## OsMn (001) surface (Pmma, No. 51)
r²SCAN results
surface energy per unit area: 2.43 J/m²

## tetragonal dimolybdenum boride (I4/mcm, No. 140)
r²SCAN results
root-mean-square band velocity at EF: 4.87 10⁵ m/s
plasma energy along the a direction: 5.54 eV
b-axis plasma frequency: 5.54 eV
c-axis plasma energy ħω_p: 6.21 eV

## Na2MgGeO4 (Pc), (010) surface
r²SCAN results
surface energy per unit area: 0.84 J/m²

## AlGa2N3 (Imm2, No. 44)
r²SCAN results
density: 5.21 g/cm³
formation energy with respect to competing phases: 12 meV atom⁻¹
cohesive energy Ec: 4.89 eV/atom

## Nb3Sb2Te5 (I-43m), (100) surface
r²SCAN results
work function φ: 4.79 eV

## Au8LiK3 (R3m, No. 160)
r²SCAN results
bulk modulus B: 71 GPa

## Be2CaAs2 (P-3m1, No. 164)
HSE06 results
calculated energy band gap: 1.26 eV

## Pd5B (C2/m, No. 12)
r²SCAN results
density: 10.83 g/cm³
formation energy with respect to competing phases: 8 meV atom⁻¹
cohesive energy Ec: 4.66 eV/atom
Fermi-level density of states: 0.31 per eV per atom